First-principles data

AlH(CH3)2* + RhF6* -> AlH(CH3)2F* + RhF5* on Al/Rh-terminated RhAl (110); optB88-vdW//rev-vdW-DF2 (remark: this method puts whole depositions too far uphill; a bond is so stretched that an adsorbate may be little more than its pieces; a pose with a barely broken bond is lower); ΔE_rxn (species adsorbed separately) -3.96 eV
aqueous [Ge(C4H4O6)(OH)2(H2O)] complex, trigonal bipyramidal, singlet, ligand bound by 1 alcohol O and 1 carboxyl O, protonated at alcohol O and carboxyl O; ligand, in any protonation state: L-tartrate; ωB97M-V/SMD//B3LYP-D4 with no outer waters; energy of the highest occupied molecular orbital -10.430 eV; E(LUMO) (may correspond to a diffuse state) 0.441 eV; continuum-model energy of solvation -215.0 kJ mol⁻¹; electric dipole moment 17.22 D
LuRuGe (space group Pnma), r2SCAN structure, axes b < a < c; HSE; product of bulk resistivity and electron mean free path for current along a, with constant mean free path 30.1 ×10⁻¹⁶ Ω m²; b-axis ρ₀λ figure of merit in the constant-mean-free-path approximation 10.1 ×10⁻¹⁶ Ω m²; ρλ along the c axis at constant λ 15.4 ×10⁻¹⁶ Ω m²; ρλ (constant λ, from direction-averaged σ) 15.2 ×10⁻¹⁶ Ω m²
H-transfer step from adsorbed CHCHCHCHCH to the Ni(111) surface, CHCHCHCHCH* → CHCHCCHCH* + H*; harmonic transition-state theory on rev-vdW-DF2 (remark: this method missed its lab check on barriers); log10 of the forward rate coefficient in s⁻¹ at 200 °C 10.6; log10 of the forward rate coefficient in s⁻¹ at 300 °C 11.0; log10 of the forward rate coefficient in s⁻¹ at 400 °C 11.4; log10 of the site-normalized backward rate constant in s⁻¹ at unit coverages, 300 °C 8.4
the aqueous conversion of [TaO(C2H4NO2)2(OH)(H2O)] (distorted pentagonal bipyramidal, singlet, ligand bound by 2 amine N and 2 carboxyl O) to [TaO(C2H4NO2)2(OH)] (octahedral, singlet, ligand bound by 2 amine N and 2 carboxyl O), balanced by liquid water; ligand, in any protonation state: glycinate; ωB97M-V/SMD//B3LYP-D4 with no outer waters (remark: not checked against measurements); standard-state Gibbs free energy change (25 °C) 13.4 kJ mol⁻¹
surface reaction MoOCl4(ad) → MoOCl3(ad) + Cl(ad) on the Si termination of tetragonal MoSi2(112) in the presence of preadsorbed Si (16.9 atoms per nm²), 1.24 nm² cell; r2SCAN+rVV10//rev-vdW-DF2 (remark: the same calculation in rev-vdW-DF2 missed its lab check on clean surfaces' barriers; the surface itself rearranges; the layer rearranges into a lower form than its reference; the layer has a lower arrangement that the search missed; the saddle has no imaginary mode on a rigid slab; counts from the reactant's rearranged layer; the saddle is mainly another motion than the bond's breaking); forward barrier Ea,fwd, referenced to the adsorbed reactant 0.33 eV
Co(CH2CHCH2)(CO)* → Co(CH2CHCH2)* + CO* on Al/Co-terminated CoAl(110); rev-vdW-DF2 (remark: this method missed its lab check; the program warned about an electronic state); forward barrier Ea,fwd, referenced to the adsorbed reactant 0.33 eV
Ruddlesden-Popper form of Ba3Hf2O7, (001) film at 0% biaxial strain, space group I4/mmm, the ideal Ruddlesden-Popper cell's axes a ≤ b; DFT-LDA (remark: the same calculation in PBEsol on the r2SCAN+rVV10 structure missed its lab check); electronic dielectric constant along a 4.54; high-frequency dielectric constant along b 4.54; high-frequency dielectric constant along c 4.61
amorphous In-Zn oxide (In:Zn = 1:1), O atom (neighbours Zn at 1.93 Å (which has 5 O), In at 1.99 Å (5 O), In at 2.11 Å (6 O)), defect-free, quenched sample 3, 1 eV broadening, energy scale calibrated to ZnO's measured peak; LAK with a full core hole on r2SCAN geometries (remark: such values missed their lab check; a learned potential made the glass); rising-edge energy at 0.25 Mb in the O K-edge absorption spectrum 531.32 eV; center of mass of the O K-edge XAS spectrum between 528 and 548 eV 538.43 eV; O K-edge XAS peak position (1st of 4 peaks) 533.7 eV; O K-edge XAS peak position (peak 2 of 4) 538.1 eV; energy position of peak 3 of 4 in the O K-edge absorption spectrum 541.1 eV; O K-edge NEXAFS peak position (4th of 4) 546.9 eV
Nb on Hf's site in a stack of amorphous HfO2 between Ru(0001) electrodes, 2.5 Å from the electrode's outer plane at interface 1, at a site bonded to 5 O + 3 Ru, 10.5×10¹³ per cm²; LAK (remark: one site in one model; only its sign was checked against measurements); change in electron barrier height, ΔΦB,n (positive = higher EWF) 0.14 eV
an isolated pair of neutral B and Ne atoms, lowest electronic state found, head-on collision, by centre-of-mass energy; scalar-relativistic CCSD(T) (remark: not checked against measurements); distance of closest approach at 1000 eV 0.2221 Å; distance of closest approach at 3000 eV 0.1202 Å
rutile TiO2 with 1 Si for Ti in 8 formula units, (101) film clamped to the lattice of RuO2, space group P-1, the ideal rutile cell's axes; DFT-LDA (remark: not checked against measurements); a 4.550 Å; unit cell parameter b 4.430 Å; lattice constant c 2.900 Å; formula-unit volume 29.23 Å^3; largest departure of a unit-cell angle from 90° 0.1 deg